Simulation summary

formula  space group  case  method  result  measured
Ba2UCrO6  P4/mmm  P4/mmm order with 67% unlike pairs  r2SCAN  maximum site-projected spin moment 2.780 μB  -
δ-SnAu  -  -  r2SCAN  lattice parameter a 4.360 angstrom; lattice parameter c 5.587 angstrom; D_calc 11.40 g/cm3; average nearest-neighbour interatomic distance 2.836 angstrom; minimum distance from Au to its nearest neighbors 2.793 angstrom; maximum first-shell Au–neighbour separation r_max 2.879 angstrom  a = 4.323, c = 5.517 Å (δ), density = 11700 kg/m³ (δ)